{"compound": "Zr3Co8In", "space_group": "P3m1", "system": "Fe dopant on a Co site (Fe_Co) (site 2 of 4), 1-in-24 replacement", "method": "r2SCAN meta-GGA", "cell parameter a [Å]": 4.910, "unit-cell edge length c [Å]": 8.041, "avg. dopant–NN distance (6 neighbors) [Å]": 2.492, "relative change in volume per atom [%]": 0.326}